C22H12S2 [P21, monoclinic], strained +4.5% in shear between [010] and [100] by r2SCAN+D3(BJ) (remark: doubtful: this method may have relaxed the cell to another structure than the given one) -> hole mass (harmonic mean over directions) 2.268 m_e
Ti5Rh3 [P4/mmm, tetragonal] by DFT (PBEsol) -> density of states within about 0.2 eV of the Fermi level 0.784 states/eV per atom